Computed values

crystal	space group	system	theory	DOS near E_F (about ±0.2 eV) [states/eV per atom]
HfTaNbC3	I4mm, No. 107	(110)-oriented surface, 9.1 Å film	rSCAN	0.226